Calculated properties

Calculations on Na2NiO2 (Cmc2_1, #36) with r2SCAN yield a na of 2.210, a refractive index nb (E ∥ b) of 1.878 and an index of refraction for c-polarized light of 1.884.